With r2SCAN, we obtain for Te_Cl in a sheet of ScOCl (scandium oxide chloride) (substituted fraction x = 1/8) (remark: doubtful) an electron affinity of 5.81 eV.
Calculations on the (11-20) surface of CsBr (space group P63/mmc) (12.4 Å film) with HSE06 yield an electron affinity of 1.15 eV.
With HSE06, we obtain for S_Se× (3-fold site) in a sheet of Sb₆S₄Se₂Te₃ (periodic cell with 30 atoms) (remark: doubtful) an electron affinity of 4.28 eV.
With HSE06, we obtain for a (110) slab of SrCO₃ (strontium carbonate) (space group Ama2, orthorhombic) (thickness t = 5.4 Å) an electron affinity of 1.84 eV.
With HSE06, we obtain for Fr₂SnI₄(001) surface (space group I4/mmm, tetragonal) (thickness t = 9.6 Å) an electron affinity of 3.03 eV.
Calculations on stannite-type Cu₂HgSiTe₄(100) surface (thickness t = 15.2 Å) with LDA yield an electron affinity of 4.55 eV.
With LDA, we obtain for Ca₂AuO₂Br(112̄0) surface (space group R3̄m, rhombohedral) (thickness t = 9.4 Å) an electron affinity of 2.37 eV.
Calculations on CuNbO₃(010) surface (space group P1̄, triclinic) (thickness t = 9.0 Å) with r²SCAN+D3(BJ)-ATM yield an electron affinity of 4.01 eV.